Simulation summary

Formula	Symmetry	Case	Theory	Remark	Result	measured
Ni4Cu5	I4/mmm	Mn substituting for Ni, 1 in 12	BEEF-vdW	-	average DOS within approximately ±0.4 eV of the Fermi level 0.925 states/eV per atom; spin polarization near EF -14.42 %; cell spin magnetic moment 5.503 Bohr magnetons; max. atomic spin moment ms 3.436 Bohr magnetons	-
Ga₂Hf₅Sb	Fmmm	neutral Sb on the Ga site (Sb_Ga), cell size N_atoms = 32	GGA-PBEsol	-	average DOS within approximately ±0.4 eV of the Fermi level 0.878 states/eV per atom	-
IrCoGe4	P4/mmm	-	HSE06	-	average DOS within approximately ±0.4 eV of the Fermi level 0.294 states/eV per atom	-
Ag2InSnTe4	I-42m	Ti substituting for Sn, 1 in 4	mBEEF	-	average DOS within approximately ±0.4 eV of the Fermi level 0.245 states/eV per atom; spin polarization near EF 14.72 %; cell spin magnetic moment 1.145 Bohr magnetons; max. atomic spin moment ms 1.101 Bohr magnetons	-
RhCrHf₂	P4/mmm	-	r²SCAN	-	average DOS within approximately ±0.4 eV of the Fermi level 0.590 states/eV per atom; spin polarization near EF -51.64 %; max. atomic spin moment ms 1.731 Bohr magnetons	-
Cd₂NaCsSb₂	P-3m1	-	r²SCAN+SOC	-	average DOS within approximately ±0.4 eV of the Fermi level 0.074 states/eV per atom	-
B2 NiMn	Pm-3m	Bi substituting for Ni, 1 in 16	GGA-PBEsol	-	average DOS within approximately ±0.4 eV of the Fermi level 0.851 states/eV per atom; spin polarization near EF -42.58 %; cell spin magnetic moment 66.13 Bohr magnetons; max. atomic spin moment ms 3.415 Bohr magnetons	-
MnAu5Zn2	Pbam	-	r²SCAN	-	average DOS within approximately ±0.4 eV of the Fermi level 0.328 states/eV per atom; spin polarization near EF -14.36 %; max. atomic spin moment ms 4.244 Bohr magnetons	-
GaZn₂Ir₄Mg	P4/mmm	neutral Ga on the Zn site (Ga_Zn) (site 2 of 2), cell size N_atoms = 32	r²SCAN+SOC	-	average DOS within approximately ±0.4 eV of the Fermi level 0.489 states/eV per atom	-
Fe₁₂Zr	Immm	neutral interstitial N (Nᵢ), cell size N_atoms = 26	vdW-DF-C09	-	average DOS within approximately ±0.4 eV of the Fermi level 1.030 states/eV per atom; spin polarization near EF -6.13 %; cell spin magnetic moment 52.39 Bohr magnetons; max. atomic spin moment ms 2.513 Bohr magnetons	-
AgPSe	Pnma	-	r²SCAN	doubtful: the average over energy may be far from the value at the Fermi level itself, and can even change the other way	average DOS within approximately ±0.4 eV of the Fermi level 0.119 states/eV per atom	-
CoFeCuGe₂	Pmma	-	LDA	-	average DOS within approximately ±0.4 eV of the Fermi level 0.663 states/eV per atom	-
PdTa₂Ti₅	Fmm2	neutral Ta-site vacancy (V_Ta), cell size N_atoms = 32	GGA-PBEsol	-	average DOS within approximately ±0.4 eV of the Fermi level 1.408 states/eV per atom	-
Cr₂CuTe₄	I4₁/amd	-	GGA-PBEsol	-	average DOS within approximately ±0.4 eV of the Fermi level 0.296 states/eV per atom; spin polarization near EF 41.18 %; max. atomic spin moment ms 2.892 Bohr magnetons	Cr2CuTe4 (spinel, Fd-3m): ordered moment = 1.982 μB (for Cr, 298 K, B site)
L10 RhV	-	Zr on the vanadium site (Zr_V), 1 in every 16 substituted	HSE06	-	average DOS within approximately ±0.4 eV of the Fermi level 0.738 states/eV per atom	-
AgLiNi₄Zr₄	P4/m	-	GGA-PBEsol	-	average DOS within approximately ±0.4 eV of the Fermi level 0.753 states/eV per atom; mixing energy relative to Zr₂Ni₂Ag and Zr₂Ni₂Li in the P4/mbm structure -3.766 meV atom⁻¹	-
orthorhombic RuB₂	-	-	AM05	doubtful: the average over energy may be far from the value at the Fermi level itself, and can even change the other way	average DOS within approximately ±0.4 eV of the Fermi level 0.255 states/eV per atom	-
NiPdFe₃Mn	Pm	Co on the Pd site (Co_Pd), 1 in every 6 substituted	HSE12s	-	average DOS within approximately ±0.4 eV of the Fermi level 0.274 states/eV per atom; spin polarization near EF -25.18 %	-
Ni₂Y₂Si	C2/m	-	GGA-PBEsol	-	average DOS within approximately ±0.4 eV of the Fermi level 0.704 states/eV per atom	-
Sc4CS3	Cmmm	-	r²SCAN	-	average DOS within approximately ±0.4 eV of the Fermi level 0.314 states/eV per atom	-
Ga₃Pt₃Sc	R-3	-	optPBE-vdW	-	average DOS within approximately ±0.4 eV of the Fermi level 0.294 states/eV per atom	-
Ti₃NbO₈	Immm	neutral Ti-site vacancy (V_Ti) (site 2 of 2), cell size N_atoms = 36	GGA-PBEsol	-	average DOS within approximately ±0.4 eV of the Fermi level 0.270 states/eV per atom	-
SnAuSb	P3m1	neutral Sb interstitial (Sbᵢ), cell size N_atoms = 27	r²SCAN	-	average DOS within approximately ±0.4 eV of the Fermi level 0.441 states/eV per atom	-
W₃TaSe₅Te₃	P3m1	As on the Se site (As_Se) (site 1 of 5), 1 in every 15 substituted	rMS-RPBEl	-	average DOS within approximately ±0.4 eV of the Fermi level 0.371 states/eV per atom	-